Compound	Case	Method	Remark	Result
amorphous Ga-Zn oxide (Ga:Zn = 1:1)	O atom (neighbours Ga at 1.82 Å (which has 4 O), Zn at 1.89 Å (3 O), Ga at 1.91 Å (4 O); 2.81 Å from the defect) at an O vacancy (charge 0; the missing O was bonded to 2 Ga and 1 Zn; nearest metals Zn at 1.4 Å, Ga at 1.7 Å, Ga at 3.0 Å, Ga at 3.1 Å and Ga at 3.4 Å), 1 eV broadening, energy scale calibrated to ZnO's measured peak	LAK with a full core hole on r²SCAN geometries	such values missed their lab check; a learned potential made the glass	O K-edge absorption threshold (taken at a cross-section of 0.25 Mb) 532.46 eV; O K-edge XAS intensity-weighted average energy (IWAE, 528–548 eV) 538.78 eV; O K-edge NEXAFS peak position (1st of 4) 534.0 eV; O K-edge XAS peak position (peak 2 of 4) 535.5 eV; oxygen K-edge NEXAFS peak position (3rd peak out of 4) 538.3 eV; O K-edge NEXAFS peak position (4th of 4) 545.9 eV
underdense amorphous InGaZnO4 of density 4.75 g/cm³	O atom (neighbours Zn at 1.89 Å (which has 4 O), In at 2.07 Å (5 O), In at 2.23 Å (5 O)), defect-free quenched configuration #6, spectral broadening 1 eV, measured ZnO peak used as the energy calibration standard	r²SCAN with half a core hole	such values missed their lab check; a learned potential made the glass	O K-edge absorption threshold (taken at a cross-section of 0.25 Mb) 530.93 eV; O K-edge XAS intensity-weighted average energy (IWAE, 528–548 eV) 538.30 eV; O K-edge NEXAFS peak position (1st of 3) 532.4 eV; O K-edge XAS peak position (peak 2 of 3) 534.2 eV; oxygen K-edge NEXAFS peak position (3rd peak out of 3) 537.8 eV
In-Ga-O in the amorphous phase (In:Ga at. ratio 2:1)	O atom (neighbours In at 2.05 Å (which has 5 O), In at 2.13 Å (6 O), In at 2.17 Å (6 O)), defect-free quenched configuration #6, spectral broadening 1 eV, measured ZnO peak used as the energy calibration standard	LAK with a full core hole on r²SCAN geometries	such values missed their lab check; a learned potential made the glass	O K-edge absorption threshold (taken at a cross-section of 0.25 Mb) 531.37 eV; O K-edge XAS intensity-weighted average energy (IWAE, 528–548 eV) 538.04 eV; O K-edge NEXAFS peak position (1st of 2) 533.2 eV; O K-edge XAS peak position (peak 2 of 2) 538.4 eV
In-Zn-O in the amorphous phase (In:Zn at. ratio 2:1)	O atom (neighbours In at 2.17 Å (which has 5 O), In at 2.18 Å (6 O), In at 2.20 Å (6 O), In at 2.26 Å (6 O)), defect-free quenched configuration #4, spectral broadening 1 eV, measured ZnO peak used as the energy calibration standard	LAK with a full core hole on r²SCAN geometries	such values missed their lab check; a learned potential made the glass	O K-edge absorption threshold (taken at a cross-section of 0.25 Mb) 531.61 eV; O K-edge XAS intensity-weighted average energy (IWAE, 528–548 eV) 538.25 eV; O K-edge NEXAFS peak position (1st of 3) 533.7 eV; O K-edge XAS peak position (peak 2 of 3) 538.8 eV; oxygen K-edge NEXAFS peak position (3rd peak out of 3) 546.6 eV
amorphous oxide with a metal composition of In:Ga:Zn = 2:1:1	O atom (neighbours Ga at 1.82 Å (which has 4 O), Zn at 2.08 Å (4 O), Zn at 2.09 Å (4 O), In at 2.26 Å (4 O); 2.1 Å from the defect) at an O vacancy (charge 0; the missing O was bonded to 1 In and 2 Ga; nearest metals In at 1.6 Å, Ga at 1.7 Å, Ga at 2.2 Å, Zn at 3.4 Å and Zn at 3.5 Å), smeared by 1 eV, energy axis anchored to the peak position measured for ZnO	LAK with a full core hole on r²SCAN geometries	such values missed their lab check; a learned potential made the glass	O K-edge absorption threshold (taken at a cross-section of 0.25 Mb) 531.81 eV; O K-edge XAS intensity-weighted average energy (IWAE, 528–548 eV) 538.82 eV; O K-edge NEXAFS peak position (1st of 4) 533.7 eV; O K-edge XAS peak position (peak 2 of 4) 538.1 eV; oxygen K-edge NEXAFS peak position (3rd peak out of 4) 542.8 eV; O K-edge NEXAFS peak position (4th of 4) 546.5 eV
In-Zn-O in the amorphous phase (In:Zn at. ratio 5:1)	O atom (neighbours In at 2.10 Å (which has 5 O), In at 2.16 Å (6 O), In at 2.23 Å (6 O), In at 2.38 Å (6 O)), quench 7, defect-free, rearranged to lower energy, 1 eV broadening, energies calibrated to expt. ZnO peak	LAK with a full core hole on r²SCAN geometries	such values missed their lab check; a learned potential made the glass	O K-edge absorption threshold (taken at a cross-section of 0.25 Mb) 531.32 eV; O K-edge XAS intensity-weighted average energy (IWAE, 528–548 eV) 538.21 eV; O K-edge NEXAFS peak position (1st of 3) 533.2 eV; O K-edge XAS peak position (peak 2 of 3) 535.7 eV; oxygen K-edge NEXAFS peak position (3rd peak out of 3) 539.7 eV
Ga-Zn-O in the amorphous phase (Ga:Zn at. ratio 2:1)	O atom (neighbours Ga at 1.83 Å (which has 4 O), Ga at 1.91 Å (4 O), Zn at 1.93 Å (4 O)), defect-free quenched configuration #2, spectral broadening 1 eV, measured ZnO peak used as the energy calibration standard	LAK with a full core hole on r²SCAN geometries	such values missed their lab check; a learned potential made the glass	O K-edge absorption threshold (taken at a cross-section of 0.25 Mb) 532.53 eV; O K-edge XAS intensity-weighted average energy (IWAE, 528–548 eV) 538.56 eV; O K-edge NEXAFS peak position (1st of 3) 535.1 eV; O K-edge XAS peak position (peak 2 of 3) 537.8 eV; oxygen K-edge NEXAFS peak position (3rd peak out of 3) 540.3 eV
amorphous oxide with a metal composition of In:Ga:Zn = 2:1:3	O atom (of a hydroxyl; neighbours Zn at 2.06 Å (which has 4 O), In at 2.08 Å (5 O), Zn at 2.14 Å (5 O); H at 1.037 Å; 1.04 Å from the defect) at interstitial H (charge +1; as a hydroxyl; nearest metals In at 2.4 Å, Zn at 2.4 Å, Zn at 2.5 Å, Zn at 2.6 Å and Zn at 2.7 Å), smeared by 1 eV, energy axis anchored to the peak position measured for ZnO	LAK with a full core hole on r²SCAN geometries	such values missed their lab check; a learned potential made the glass	O K-edge absorption threshold (taken at a cross-section of 0.25 Mb) 532.93 eV; O K-edge XAS intensity-weighted average energy (IWAE, 528–548 eV) 539.51 eV; O K-edge NEXAFS peak position (1st of 2) 538.0 eV; O K-edge XAS peak position (peak 2 of 2) 540.3 eV